Computed values

With r2SCAN meta-GGA, we obtain for SrNi6Si4 (P-6m2) an imaginary part of the interband dielectric function at 3 eV of 9.9 and an imaginary part of the interband dielectric function at 5 eV of 8.8.
With r2SCAN+rVV10, we obtain for InSn2Bi (Pmmn) an imaginary part of the interband dielectric function at 3 eV of 7.4 and an imaginary part of the interband dielectric function at 5 eV of 3.8.
With r2SCAN meta-GGA, we obtain for Y3RuIn2 (Cmmm) an imaginary part of the interband dielectric function at 0.5 eV of 38, an imaginary part of the interband dielectric function at 0.75 eV of 45, an imaginary part of the interband dielectric function at 1 eV of 37, an imaginary part of the interband dielectric function at 1.25 eV of 28, an imaginary part of the interband dielectric function at 1.5 eV of 23 and an imaginary part of the interband dielectric function at 2 eV of 18.
Calculations on RhPtZn (Pm) with r2SCAN meta-GGA yield an imaginary part of the interband dielectric function at 0.5 eV of 111, an imaginary part of the interband dielectric function at 0.75 eV of 63, an imaginary part of the interband dielectric function at 1 eV of 45, an imaginary part of the interband dielectric function at 1.25 eV of 41, an imaginary part of the interband dielectric function at 1.5 eV of 34 and an imaginary part of the interband dielectric function at 2 eV of 20.
With r2SCAN+rVV10, we obtain for Pt3RhSe8 (R-3m) an imaginary part of the interband dielectric function at 3 eV of 14 and an imaginary part of the interband dielectric function at 5 eV of 4.5.
Calculations on CaRh3Zn2 (P6/mmm) with r2SCAN meta-GGA yield an imaginary part of the interband dielectric function at 3 eV of 6.7 and an imaginary part of the interband dielectric function at 5 eV of 5.8.
With r2SCAN+rVV10, we obtain for Y6SnTe5 (C2/m) an imaginary part of the interband dielectric function at 0.5 eV of 14, an imaginary part of the interband dielectric function at 0.75 eV of 4.0, an imaginary part of the interband dielectric function at 1 eV of 1.8, an imaginary part of the interband dielectric function at 1.25 eV of 1.4, an imaginary part of the interband dielectric function at 1.5 eV of 1.8 and an imaginary part of the interband dielectric function at 2 eV of 5.1.
With r2SCAN meta-GGA, we obtain for Ca4Pd2Au5 (P2/m) an imaginary part of the interband dielectric function at 0.5 eV of 50, an imaginary part of the interband dielectric function at 0.75 eV of 37, an imaginary part of the interband dielectric function at 1 eV of 17, an imaginary part of the interband dielectric function at 1.25 eV of 15, an imaginary part of the interband dielectric function at 1.5 eV of 14 and an imaginary part of the interband dielectric function at 2 eV of 10.
Calculations on Sr4Se3 (R-3m) with r2SCAN+rVV10 yield an imaginary part of the interband dielectric function at 3 eV of 0.30 and an imaginary part of the interband dielectric function at 5 eV of 4.7.
With r2SCAN meta-GGA, we obtain for SrPtIn5 (P4/mmm) an imaginary part of the interband dielectric function at 3 eV of 9.8 and an imaginary part of the interband dielectric function at 5 eV of 5.3.
Calculations on BaNi2In2 (C2/m) with r2SCAN meta-GGA yield an imaginary part of the interband dielectric function at 0.5 eV of 64, an imaginary part of the interband dielectric function at 0.75 eV of 47, an imaginary part of the interband dielectric function at 1 eV of 31, an imaginary part of the interband dielectric function at 1.25 eV of 25, an imaginary part of the interband dielectric function at 1.5 eV of 18 and an imaginary part of the interband dielectric function at 2 eV of 14.
With r2SCAN meta-GGA, we obtain for PbPd2O4 (I41/a) an imaginary part of the interband dielectric function at 3 eV of 6.4 and an imaginary part of the interband dielectric function at 5 eV of 3.9.
Calculations on MnCo2 (Cmcm) with r2SCAN meta-GGA yield an imaginary part of the interband dielectric function at 3 eV of 19 and an imaginary part of the interband dielectric function at 5 eV of 7.0.
Calculations on BaMg2In3 (P63/mmc) with r2SCAN meta-GGA yield an imaginary part of the interband dielectric function at 3 eV of 8.7 and an imaginary part of the interband dielectric function at 5 eV of 3.0.
With r2SCAN meta-GGA, we obtain for YRu2Zn2C (P4/mmm) an imaginary part of the interband dielectric function at 3 eV of 11 and an imaginary part of the interband dielectric function at 5 eV of 7.5.
Calculations on V2Ir2Pd (P4/mbm) with r2SCAN meta-GGA yield an imaginary part of the interband dielectric function at 0.5 eV of 75, an imaginary part of the interband dielectric function at 0.75 eV of 70, an imaginary part of the interband dielectric function at 1 eV of 39, an imaginary part of the interband dielectric function at 1.25 eV of 32, an imaginary part of the interband dielectric function at 1.5 eV of 31 and an imaginary part of the interband dielectric function at 2 eV of 34.